H-covered Si(001)-2×1, strained by +3.0% in its plane, reaction PH3(g) + H* → PH2* + H2(g) (exchange with a surface group; the two bonds swap partners) at a surface Si atom, 2.51 nm² cell; transition-state theory on RPBE//r²SCAN+rVV10 (remark: not checked against measurements); log10 r (r in s⁻¹ per free site), from the gas phase at 1 Torr and 400 °C: -14.1; log10 r (r in s⁻¹ per free site), from the gas phase at 1 Torr and 600 °C: -10.1; log10 r (r in s⁻¹ per free site), from the gas phase at 1 Torr and 800 °C: -7.5; log10 r (r in s⁻¹ per free site), from the gas phase at 1 Torr and 1000 °C: -5.8